We ran r²SCAN on the interstitially C-doped 31° (-5 -3 4)/(-3 2 1) asymmetric GB in theta-phase CuAl<sub>2</sub> (position 1 in the MLIP stability order of 95 sites (most stable = 1), coverage of 0.91 solute atoms per nm²) and found that its closest C-Al approach is 1.97 Å and its V<sub>Vor</sub> of solute C is 10.2 Å³.

We ran r²SCAN on one C atom captured by the Au monovacancy in cubic intermetallic AuAl<sub>2</sub> (space group Fm-3m) (nearest neighbors of C: 6 Al) and found that its d<sub>min</sub>(C-Al) is 2.21 Å and its C offset from the closest perfect-lattice Au position (a vacancy) is 0.38 Å.

We ran r²SCAN on one C atom captured by the Al monovacancy in cubic intermetallic Al<sub>3</sub>Sc (space group Pm-3m) (C coordination: 3 Al + 2 Sc) and found that its d<sub>min</sub>(C-Al) is 1.97 Å, its d<sub>min</sub>(C-Sc) is 2.14 Å, its distance from C to the nearest occupied ideal Al lattice site is 1.94 Å and its distance from C to the nearest Al vacancy is 2.1 Å.